Ba3O5V (space group I4/mcm, no. 140), neutral vacant Ba site (Va_Ba) (10-fold site), 36-atom supercell
functional: HSE06
calculated widest gap near the Fermi level: 2.136 eV
calculated gap between filled and empty levels: 2.136 eV
net spin moment of the cell: 2 μB
largest spin moment on one atom: 0.757 μB

Pt3Ni4Ge4 (space group P3m1)
functional: r2SCAN
density of states within about 0.4 eV of the Fermi level: 0.438 states/eV per atom

Cs2F4V (space group I4/mmm, no. 139)
functional: PBEsol
remark: not the ground state
formation energy: -2.6 eV per atom

RbCdSbCl6 (space group P312)
functional: r2SCAN
lattice constant a: 6.898 Å
lattice constant c: 7.173 Å
density: 2.991 g/cm³
mean distance to the nearest neighbour: 2.721 Å
mean distance from Cl to its 2 nearest neighbours: 2.657 Å

Mo2NbSe8W (space group Cm, no. 8), neutral Se-on-Mo antisite (Se_Mo) (site 2 of 2), 24-atom supercell
functional: GFN1-xTB (tight binding)
density of states within about 0.4 eV of the Fermi level: 0.608 states/eV per atom

Ag5AuZn6 (space group C2/m, no. 12), (100) surface plane, 13.5 Å thin film
functional: r2SCAN
surface energy: 0.9 J/m²

AgGaP2S6 (space group C2, no. 5)
functional: mTASK
onset of strong absorption (10 per μm): 3.843 eV
reflectance at 589 nm: 18.77 %
refractive index at 589 nm: 2.529
extinction coefficient at 589 nm: 0.001
refractive index at 193 nm: 2.522
extinction coefficient at 193 nm: 1.183

O6PtRa2Sc (space group Fm-3m, no. 225), Cl-for-O substitution (Cl_O), site fraction 1/24
functional: PBEsol
density of states within about 0.4 eV of the Fermi level: 0.498 states/eV per atom

Co5Mn6Ni (space group Immm, no. 71), (001) surface plane, 18.0 Å thin film
functional: HSE06
remark: doubtful: it includes the strain energy of another functional's geometry
surface energy: 1.2 J/m²

Co3Ni2Pt3 (space group Immm, no. 71), (100) surface plane, 9.1 Å thin film
functional: r2SCAN
surface energy: 2.2 J/m²

GeHfPd (space group Pnma, no. 62)
functional: PET-OMat-S+D3(BJ) (machine-learned potential)
formation energy: -0.9 eV per atom

ScTaS4 (space group P2/m), sheet, 1 layer
functional: vdW-DF
electron affinity: 6.0 eV

Cu8Sn3 (space group C2/m, no. 12)
functional: r2SCAN+rVV10
volume: 14 Å³ per atom

AgHfZr (space group P4/nmm, no. 129), (100) surface plane, 4.6 Å thin film
functional: r2SCAN
density of states within about 0.2 eV of the Fermi level: 1.220 states/eV per atom

GaSb2Ti5 (space group I4/mcm, no. 140), neutral Ga-on-Ti antisite (Ga_Ti) (6-fold site), vs. pure elements, 32 atoms/cell
functional: r2SCAN
formation energy: 1.5 eV

ordered CdSe0.2Te0.8 (space group I-4, no. 82)
functional: PET-MAD-S 1.6 (machine-learned potential)
formation energy: -0.6 eV per atom